When orthorhombic Sr-Pd-Sn compound SrPd$_{5}$Sn$_{3}$ [Cmcm] is calculated with r2SCAN+rVV10, the cell volume per atom is 21 Å3/atom.
We ran r²SCAN on orthorhombic Sr$_{8}$Ca$_{7}$PdO$_{16}$ (strontium calcium palladium oxide) [Cmcm] and found that its net spin moment is 0.0 μB/atom.
When monoclinic La3 Li1 O12 Sb2 Sr1 Zn1 [Pc] is calculated with r²SCAN, the bulk modulus B$_{0}$ is 123 GPa.
When scheelite-type hafnium silicate is calculated with r²SCAN, the stabilisation energy of the self-trapped hole relative to the delocalised hole is 0.48 eV and the hole polaron level above the VBM is 1.57 eV.
We ran r2SCAN+D4 on trigonal Bi$_{2}$Te$_{3}$ (bismuth telluride) [P$\bar{3}$c1] and found that its theoretical difference between the minimum direct gap and the fundamental band gap of the freestanding monolayer is 0.21 eV, its ionisation energy of a free-standing layer is 5.62 eV, its ΔE$_{vac}$ across an isolated layer is 0.00 eV, its theoretical band gap increase from bulk to freestanding monolayer is 0.30 eV and its net magnetic moment per unit area of a freestanding monolayer is 0 μB per nm².
When Mn2TiO5 [Cmc21] is calculated with HSE06, the theoretical band gap E$_{g}$ is 2.7 eV.
We ran HSE06 on orthorhombic BaPdSe (barium palladium selenide) [Cmcm] and found that its theoretical band gap E$_{g}$ is 0.9 eV.
When monoclinic Ag2 Hg1 Se1 Si1 Te3 [Cm] is calculated with r2SCAN+rVV10, the bulk modulus B$_{0}$ is 38 GPa.